DFT results

Crystal; Case; Method; Remark; Result
atomic hydrogen adsorbed on rhodium (111) with oxygen preadsorbed at 9.9 atoms/nm²; supercell area of 1.01 nm²; optB88-vdW//rev-vdW-DF2; "the same calculation in rev-vdW-DF2 missed its lab check on clean surfaces; the search may have missed a lower arrangement of the layer"; "formation energy w.r.t. H2 gas 0.02 eV; change in adsorbate binding energy from the clean surface (positive = weakened, negative = strengthened) 0.48 eV"
SiH3 on acac-precovered Ru(0001) (2.5 acac/nm²); 1.59 nm² cell, acac: acetylacetonate; optB88-vdW//rev-vdW-DF2; the same calculation in rev-vdW-DF2 missed its lab check on clean surfaces; E_f (vs. SiH4(g), H2(g)) -2.08 eV
SiHF2/TiSi2(021) adsorption system (C49 phase, Si outermost layer, axes ordered a < c < b); -; r2SCAN+rVV10//rev-vdW-DF2; the same calculation in rev-vdW-DF2 missed its lab check; formation energy w.r.t. HF(g) + SiH4(g) + H2(g) -3.41 eV
O vacancy holding one H in amorphous Ga-Zn oxide (Ga:Zn = 1:1); mean over sites, Fermi level at the conduction band minimum, against ½O2 and ½H2; r2SCAN; "a learned potential made the glass; not checked against measurements; some of its traps are shallow in r2SCAN, and may ionise in a larger cell"; E_f (q = -1) 4.58 eV
adsorbed Si atom on Mo(110); -; r2SCAN+rVV10//rev-vdW-DF2; the same calculation in rev-vdW-DF2 missed its lab check; E_f (vs. SiH4(g), H2(g)) -1.19 eV
N occupying the oxygen site in underdense a-InGaZnO4 (ρ = 5.53 g cm⁻³); EF at CBM, vs. ½N2 and ½O2, original O-site coordination: 1 Zn (1.96 Å) + 2 In (2.05, 2.07 Å); HISS; "a learned potential made the glass; not checked against measurements, and a related check on crystals missed; a single hole may be bound too weakly; one site in one model"; E_f (q = 0) 4.47 eV
O-site vacancy in 2:1 In:Ga amorphous oxide (cation atomic ratio); averaged over 5 sites whose O site has 1 In and 2 Ga neighbours, Fermi energy at the CBM, μ taken from ½O2; HSE06; "a learned potential made the glass; not checked against measurements; some of its traps are shallow in r2SCAN, and may ionise in a larger cell"; E_f (q = 0) 3.85 eV
CH adsorbate on Si-terminated RhSi(011) with the MnP structure (lattice axes b < a < c); -; rev-vdW-DF2; this method missed its lab check; E_f (vs. CH4(g), H2(g)) 1.97 eV
W(CH)/W(110) adsorption system; -; rev-vdW-DF2; this method missed its lab check; formation energy E_f with respect to solid tungsten and gaseous CH4 and H2 1.54 eV
Al(N(CH3)2)I adsorbed on Al-terminated γ-TiAl(110); -; optB88-vdW//rev-vdW-DF2; the same calculation in rev-vdW-DF2 missed its lab check; ΔE_form, energy zero set by solid Al and CH4, NH3, HI and H2 gases -1.70 eV
SiCH3 adsorbed on Si-terminated ZrSi2(021) (axes c < a < b); -; optB88-vdW//rev-vdW-DF2; the same calculation in rev-vdW-DF2 missed its lab check; formation energy w.r.t. CH4(g) + SiH4(g) + H2(g) -0.45 eV
N_O in amorphous In-Zn oxide (In:Zn = 1:1); O site with initial bond lengths O–Zn 1.92, 1.96, 2.04 Å and O–In 2.21 Å, Fermi level at the CBM, chemical potentials from ½N2 and ½O2; HSE06 (relaxed in HSE06); "a learned potential made the glass; not checked against measurements, and a related check on crystals missed; one site in one model"; "E_f (q = 0) 4.69 eV; E_f (q = -1) 4.28 eV"
O vacancy near the interface of amorphous HfO2 on monolayer WS2; interface 1, 6.1 Å into a-HfO2, site CN = 3 (Hf), εF at VBM of ML-WS2, μ set by the O2 molecule; HISS; "one site in one model; not checked against measurements"; "E_f (q = +1) 3.84 eV; E_f (q = 0) 6.80 eV"
CHOH adsorbed on the (110) facet of Mo3Si with Si as the terminating layer; -; rev-vdW-DF2; this method missed its lab check; formation energy w.r.t. CH4(g) + H2O(g) + H2(g) 1.47 eV
single water molecule incorporated molecularly or as two hydroxyl groups in amorphous indium gallium zinc oxide (In:Ga:Zn = 5:1:3); at a site beside a void where it rests at charge 0 as two hydroxyls, with O bonded to In at 2.09 Å, In at 2.21 Å, and O bonded to Zn at 2.06 Å, In at 2.16 Å, In at 2.45 Å, Fermi level at the conduction band minimum, against water vapour; DD-PBE0; "a learned potential made the glass; not checked against measurements, and a related check on crystals missed; without dispersion; one site in one model; includes a lasting rearrangement of the glass"; E_f (q = 0) -1.22 eV
Ir(CH2CHCHCH2) adsorbed on Ir(111); -; RPBE//rev-vdW-DF2; the same calculation in rev-vdW-DF2 missed its lab check; formation energy E_f with respect to solid iridium and gaseous CH4 and H2 4.73 eV
interstitial F in amorphous In-Ga oxide (In:Ga = 3:1); at a site where it rests at charge -1 as a fluoride ion, with F bonded to In at 2.05 Å, In at 2.18 Å, Fermi level at the conduction band minimum, against ½F2; r2SCAN; "a learned potential made the glass; not checked against measurements; one site in one model"; E_f (q = -1) -2.71 eV
an O vacancy near the interface of amorphous SiO2 on amorphous InGaZnO4; 4.2 Å into the amorphous InGaZnO4 from interface 1, at a site bonded to 1 Ga + 2 In, Fermi level at the VBM of amorphous InGaZnO4, against O2 molecules; HISS; "one site in one model; not checked against measurements"; E_f (q = +1) 0.71 eV
cyclo[CCHCHCHCHCH] adsorbed on RuSi(110) (CsCl structure) with mixed Ru/Si termination; -; optB88-vdW//rev-vdW-DF2; the same calculation in rev-vdW-DF2 missed its lab check; E_f (vs. CH4(g), H2(g)) 6.17 eV
adsorbed CH3NCH2CHN(CH2)CH3 on Ni/Si-terminated NiSi(111); -; rev-vdW-DF2; this method missed its lab check; formation energy w.r.t. CH4(g) + NH3(g) + H2(g) 3.64 eV
F_O in amorphous Ga-Zn oxide (Ga:Zn = 1:2); EF at CBM, vs. ½F2 and ½O2, original O-site coordination: 1 Ga (1.82 Å) + 2 Zn (1.92, 1.99 Å); HISS; "a learned potential made the glass; not checked against measurements; one site in one model; includes a lasting rearrangement of the glass"; E_f (q = -1) 0.72 eV
interstitial hydrogen near the interface between amorphous HfO2 and the underlying amorphous Al2O3; amorphous Al2O3 layer, 4.6 Å away from interface 2, bonded to 1 oxygen when the charge is +1 and to 2 aluminum when it is -1, Fermi level at the top of the valence band of amorphous HfO2, with respect to H2 molecules; HSE06; "one site in one model; not checked against measurements"; "E_f (q = +1) -2.82 eV; E_f (q = 0) 2.48 eV; E_f (q = -1) 4.69 eV"
an O vacancy near the interface of amorphous SiO2 on monolayer MoS2; 1.8 Å into the amorphous SiO2 from interface 1, at a site bonded to 2 Si, Fermi level at the VBM of monolayer MoS2, against O2 molecules; r2SCAN+rVV10; "one site in one model; includes a wider rearrangement of the stack; not converged with the cell's size; not checked against measurements"; E_f (q = +2) 5.38 eV
adsorbed Hf(NH)I4 on Hf/N-terminated HfN(100); -; optB88-vdW//rev-vdW-DF2; "the same calculation in rev-vdW-DF2 missed its lab check; the program warned about an electronic state"; E_f (vs. Hf(s), HI(g), NH3(g), H2(g)) -11.31 eV